At the r²SCAN+SOC level, rhombohedral Ti8PbO9 (R3m, #160) (near pair) shows an electronic density of states near the Fermi level (within about 0.4 eV) of 0.293 states/eV per atom.

At the LDA level, Ge4Te3Se (Pm-3m) (remark: doubtful: the cell and its end members may not have kept one structure) shows a ΔH_mix relative to GeTe (Fm-3m) and GeSe (Fm-3m) of 23.12 meV atom⁻¹.

At the LDA level, the (110) surface of galena (PbS) (Fm-3m) (8.3 Å film) (remark: doubtful: it includes the strain energy of another functional's geometry) shows a surface energy of 0.44 J m⁻².

According to GGA-PBEsol, antimony-site tellurium (site 1 of 3) in tetragonal ordered Ga0.8Al0.2Sb (I-4m2, #119) (1 of 15 replaced) has a substitution energy E_sub of 0.37 eV.

According to PET-MAD-S 1.6 (machine-learned potential), a (11-20) slab of rhombohedral cesium hexafluoroaurate (R-3m, #166) (t_film = 4.0 Å) has a surface energy of 0.11 J m⁻².

At the HISS level, oxygen-site chlorine (4-fold site) in hexagonal Ca5Ir3O12 (P-62m, #189) (1 of 24 replaced) shows an electronic density of states near the Fermi level (within about 0.4 eV) of 0.163 states/eV per atom.

According to LDA, the (101) surface of SrMnSb2 (P4/nmm) (8.1 Å film) (remark: not the ground state) has a work function Φ of 3.56 eV.

According to WC, a (100) slab of monoclinic ScSeS (P21, #4) (t_film = 14.7 Å) (remark: doubtful: the cells may differ in a second way, such as a distortion that only some of them made, so their differences needn't come from the stated change) has a computed VBM–CBM gap of 0.66 eV.

At the GGA-PBEsol level, a (001) slab of tetragonal Co4Ni5 (I4/mmm, #139) (t_film = 5.2 Å) shows a computed VBM–CBM gap of 0.00 eV.

According to LDA, a (11-20) slab of rhombohedral Sc3S2 (R-3m, #166) (t_film = 7.1 Å) has a work function Φ of 2.89 eV.

At the HSEsol level, AuCu5 (P-62m) shows an electronic density of states near the Fermi level (within about 0.2 eV) of 0.238 states/eV per atom.

According to r²SCAN, tetragonal Pt4Ag5 (I4/mmm, #139) has an E_f of 0.00 eV/atom.

According to GGA-PBEsol, the (11-20) surface of MgSnO3 (R3c) (10.5 Å film) has a surface energy of 1.64 J m⁻².

According to r²SCAN, CaAu4Al8Si (P4mm) has an electronic density of states near the Fermi level (within about 0.4 eV) of 0.256 states/eV per atom.

According to r²SCAN, a (10-11) slab of rhombohedral Pt2Au3 (R-3m, #166) (t_film = 7.3 Å) has a surface energy of 1.36 J m⁻².

At the r²SCAN+D3(BJ) level, monoclinic ordered PtS1.5Se0.5 (Cm, #8) shows an E_f of -0.50 eV/atom.